Computed values

LuBi(BO3)2 (space group R-3, #148), B vacancy (VB), at the defect's most favorable μ limit by r²SCAN with HSE06 band edges => formation energy in the -3 charge state with the Fermi level at the valence band maximum 9.34 eV